Computed values

Zn4SeS3 in P-43m, cubic, Ga replacing Zn (Ga_Zn), ordered alloy by DD-RSH-CAM → shortest Ga–S separation, defect charge +1 2.29 Å, off-centre displacement of the Ga atom at charge +1 0.03 Å, shortest Ga–S separation, defect charge -1 2.48 Å, off-centre displacement of the Ga atom at charge -1 1.14 Å